First-principles data

* Cs2RbTlCl4 (I4/mmm), +1% uniaxial strain parallel to [001]: HSE lattice constant a 6.823 Å, lattice constant c 13.79 Å, density 3.607 g/cm³, mean distance to the nearest neighbour 3.390 Å, shortest distance from Tl to its first shell of neighbours 3.354 Å, longest distance from Tl to its first shell of neighbours 3.411 Å